Simulation summary

DFT-r2SCAN predicts that La4NiAu3 [Pmm2] has a real relative permittivity (n² − k²) at 633 nm of -7.1 and an imaginary part of the relative permittivity at 633 nm of 14.
DFT-r2SCAN predicts that La6PtGa2 [P-62m] has a real relative permittivity (n² − k²) at 633 nm of -7.2 and an imaginary part of the relative permittivity at 633 nm of 20.
DFT-r2SCAN predicts that YIrP [I4_1md] has a real relative permittivity (n² − k²) at 633 nm of 1.7 and an imaginary part of the relative permittivity at 633 nm of 15.
DFT-r2SCAN predicts that Hf4CO [I4_1md] has a real relative permittivity (n² − k²) at 633 nm of 2.8 and an imaginary part of the relative permittivity at 633 nm of 14.
DFT-r2SCAN gives Y4Ag3Au2 [P-3m1] a real relative permittivity (n² − k²) at 633 nm of -7.3 and an imaginary part of the relative permittivity at 633 nm of 12.
r²SCAN+rVV10 gives La2YP2 [P4/mbm] a real relative permittivity (n² − k²) at 633 nm of 8.3 and an imaginary part of the relative permittivity at 633 nm of 6.2.
DFT-r2SCAN predicts that YPdB4 [I4/mmm] has a real relative permittivity (n² − k²) at 633 nm of -1.3 and an imaginary part of the relative permittivity at 633 nm of 16.
DFT-r2SCAN predicts that Pt2InAl [Pmmm] has a real relative permittivity (n² − k²) at 633 nm of -7.3 and an imaginary part of the relative permittivity at 633 nm of 17.
DFT-r2SCAN gives Ba2AuZn3Al4 [P-4m2] a real relative permittivity (n² − k²) at 633 nm of -3.6 and an imaginary part of the relative permittivity at 633 nm of 21.
DFT-r2SCAN predicts that Sc2MgP2 [P4/mbm] has a real relative permittivity (n² − k²) at 633 nm of 5.8 and an imaginary part of the relative permittivity at 633 nm of 20.
DFT-r2SCAN predicts that La2MgIn [P4/mmm] has a real relative permittivity (n² − k²) at 633 nm of -3.0 and an imaginary part of the relative permittivity at 633 nm of 22.
DFT-r2SCAN predicts that Sr2Pt4InAl3 [P-4m2] has a real relative permittivity (n² − k²) at 633 nm of -13 and an imaginary part of the relative permittivity at 633 nm of 14.